When arsenic at the silicon position (AsSi) in Al2SiSe (I-42d) (1/8 substitution) is calculated with HSE06, the substitutional energy is -0.37 eV.
We ran r2SCAN on a neutral germanium vacancy defect (VGe) in Ba2ZrGeO6 (Fm-3m) (40 atoms per supercell) (remark: doubtful: the moment doesn't fit the electron count, so bands are partly filled on this k-mesh) and found that its total spin magnetic moment of the cell is 3.333 μ_B and its largest on-site spin moment is 0.477 μ_B.